Calculated properties

Formula; Space group; Case; Theory; Result
ordered Na0.5Li1.5O; Ibam; -; r2SCANh; net moment 0.0 μB/atom
barium vanadium oxide Ba2VO4; P21/c; -; r2SCAN+U; calculated band gap 1.1 eV
Lu2Co11Zn6; R-3m; -; r2SCAN meta-GGA; net moment 0.9 μB/atom
WMn2Fe2B5; I41/a; -; r2SCAN meta-GGA; volume 9 Å³/atom
La-Pt-Au compound La2Pt6Au; R-3m; -; r2SCAN meta-GGA; "density 15.64 g/cm³; energy above competing phases -3 meV/atom; cohesive energy 5.98 eV/atom; states at Fermi level 0.60 per eV per atom"
anti-CdI2-type dititanium oxide; -; -; DFT (PBE); bulk modulus 182 GPa
lanthanum cuprate; P4/nmm; kelvin: 600; PBEsol+DMFT at 600 K, paramagnetic; "lasting local moment by DMFT 0.8 μB; largest instantaneous local moment along one axis by DMFT 0.92 μB"
samarium nickel germanide Sm2Ni3Ge; R-3m; -; DFT (PBE); bulk modulus 107 GPa
potassium hexafluorobismuthate; Fm-3m; -; DD-r2SCANH with spin-orbit coupling; calculated band gap 10.3 eV
3R-Lu2CCl2; -; -; DD-r2SCANH with spin-orbit coupling; excess of the least direct gap over the band gap by DD-r2SCANH 0.13 eV
Ho-In compound Ho5In3; I4/m; -; r2SCAN meta-GGA; "density 8.58 g/cm³; energy above competing phases 25 meV/atom; states at Fermi level 0.38 per eV per atom"
iron nickel arsenide Fe3NiAs4; Pmc21; -; r2SCAN meta-GGA; energy of formation -0.1 eV/atom
yttrium zirconium lead selenide YZr5Pb2Se; Amm2; no spin; r2SCAN meta-GGA; energy of formation -0.6 eV/atom
sodium lithium aluminum hydride NaLi2AlH6; R3; -; r2SCAN meta-GGA; calculated least direct gap 4.31 eV
niobium indium boride Nb2InB2; P4/mbm; -; r2SCAN meta-GGA; volume 13 Å³/atom
delafossite AuAlO2; R-3m; -; r2SCANh; net moment 0.0 μB/atom
cubic Rb3Bi; Fm-3m; -; r2SCAN+rVV10; "shear modulus 7 GPa; Young's modulus 17 GPa"
Mn2FeNiBe4; P4/mmm; -; r2SCAN meta-GGA; calculated band gap 0.0 eV
BaSnF4; P4/nmm; -; HSE06 hybrid DFT; calculated least direct gap 4.53 eV
B1 Cs1 K2 O3; Pmmn; -; G0W0 from r2SCAN, before the exciton; calculated band gap by G0W0, before the exciton 5.65 eV
nickel platinum oxide Ni3Pt4O8; P-1; -; r2SCAN+U; "density 10.61 g/cm³; energy above competing phases 102 meV/atom; states at Fermi level 0.12 per eV per atom"
Al2 O8 P1 V1; P21212; -; r2SCAN meta-GGA; net moment 0.0 μB/atom
sodium cobalt manganese oxide NaCoMn2O6; Cm; -; r2SCAN+U; density 4.06 g/cm³
Na-Li compound NaLi2; P63/mmc; -; r2SCAN meta-GGA; volume 27 Å³/atom